First-principles data

formula & symmetry & method & mean atomic volume [Å³/atom] \\
\hline
LaYPd & P21/c & r2SCAN & 28.6 \\
monoclinic TlGeICl$_{2}$ & Cm, monoclinic & r2SCAN+rVV10 & 33.2 \\
hexagonal CaRhO$_{3}$ & P6$_{3}$22, hexagonal & r2SCAN & 13.4 \\
monoclinic Rb$_{3}$YPu$_{2}$S$_{6}$ & C2/m, monoclinic & r2SCAN+rVV10 & 27.9 \\
orthorhombic LiTl$_{2}$AgTe$_{2}$ & Ibam, orthorhombic & r2SCAN+rVV10 & 28.5 \\
KAg2NpBr8 & P-1 & r2SCAN+rVV10 & 31.9 \\
orthorhombic Sr$_{3}$Rh$_{2}$O$_{7}$ & Ccce, orthorhombic & r2SCAN & 13.1 \\
monoclinic NaCuPd$_{2}$F$_{8}$ & C2/m, monoclinic & r2SCAN+U & 13.0 \\